DFT results

Task: estimate the DD-r²SCANH with spin-orbit coupling result for BaCu2S2 (space group Pnma).
Answer: theoretical band-gap energy 2.10 eV
Experimentally, BaCu2S2 (Pnma) has a band gap of 2.3 eV (α).